First-principles data

Zn$_5$Sb$_2$Br$_4$ (space group C2, No. 5)
functional: r²SCAN+rVV10
crystallographic density D$_x$: 4.24 g/cc
atomisation energy per atom: 2.30 eV/atom

trigonal Li3AuN6 (space group P3m1)
functional: r²SCAN
remark: the magnetic order is undecided
magnetic moment per atom: 0.0 μ_B/atom